First-principles data

With DFT-r2SCAN, we obtain for Rb6O(PO4)Cl (F-43m, #216) an energy spacing of the two uppermost valence bands of 0.00 eV.
Calculations on KPbAsCl6 (P312, #149) with r2SCAN+rVV10 yield an energy spacing of the two uppermost valence bands of 0.23 eV.
Calculations on ZrSn2O6 (P-31m, #162) with DFT-r2SCAN yield an energy spacing of the two uppermost valence bands of 0.00 eV.
Calculations on KThF5 (C2/c) with DFT-r2SCAN yield an energy spacing of the two uppermost valence bands of 0.01 eV.